Calculated properties

At the PBEsol on HSE06 geometries level, La on Hf's site next to Zr on Hf's site in monoclinic HfO2 (P21/c) (charge 0, spin 1/2, about C1 symmetry) shows a net spin on all the Hf atoms of -0.01 electrons, a net spin on all the La atoms of 0.03 electrons, a net spin on all the O atoms of 0.99 electrons and a net spin on all the Zr atoms of 0.00 electrons.